Within PBE, the (010) surface of WNbO4 (space group Cmmm) (14.1 Å film) is found to have an average DOS within approximately ±0.2 eV of the Fermi level of 0.474 states/eV per atom.
Within PBE, rutile-type iridium dioxide (100) (17.9 Å slab) is found to have an average DOS within approximately ±0.2 eV of the Fermi level of 0.653 states/eV per atom.
elemental silver (111) (space group Fm-3m) (9.6 Å slab) was studied in SCC-DFTB (tight binding), where its average DOS within approximately ±0.2 eV of the Fermi level equals 0.360 states/eV per atom.
Within WC, the (110) surface of HfTi2Fe intermetallic (space group P4/mmm) (8.4 Å slab) (remark: doubtful) is found to have an average DOS within approximately ±0.2 eV of the Fermi level of 1.014 states/eV per atom.
A freestanding sheet of copper tin oxide CuSnO2 (space group P4mm) (3-layer stack) was studied in PBE+D3(BJ) (remark: doubtful), where its average DOS within approximately ±0.2 eV of the Fermi level equals 0.364 states/eV per atom.
Within rev-vdW-DF2, the (100) surface of Hf2Ta3 intermetallic (space group C2/m) (20.7 Å slab) is found to have an average DOS within approximately ±0.2 eV of the Fermi level of 1.316 states/eV per atom.
RuRhGa2 intermetallic (space group Fm-3m) was studied in PBE, where its average DOS within approximately ±0.2 eV of the Fermi level equals 0.280 states/eV per atom and its mean magnitude of the group velocity on the Fermi surface equals 7.804 10⁵ m/s.
Within LDA (VWN), a (10-10) surface slab of TaW2 intermetallic (~8 Å slab cut parallel to {211} of the cubic parent structure, with Re occupying the outermost W sites) is found to have an average DOS within approximately ±0.2 eV of the Fermi level of 0.880 states/eV per atom.
Within LDA, CrGeTe2 (space group Pnnm) is found to have an average DOS within approximately ±0.2 eV of the Fermi level of 0.264 states/eV per atom, a DOS spin polarization near EF of 97.93 % and a maximum local spin moment of 3.785 μ_B.
Within PBE, L12 NaPb3 (111) (16.8 Å slab) (remark: doubtful) is found to have an average DOS within approximately ±0.2 eV of the Fermi level of 0.544 states/eV per atom.
Within r²SCAN, the (100) surface of hafnium tantalum niobium carbide HfTaNbC3 (space group Imm2) (9.5 Å slab) is found to have an average DOS within approximately ±0.2 eV of the Fermi level of 0.301 states/eV per atom.
iron (001) (space group Fm-3m) (3.4 Å slab) was studied in PBEsol (remark: doubtful), where its average DOS within approximately ±0.2 eV of the Fermi level equals 2.515 states/eV per atom.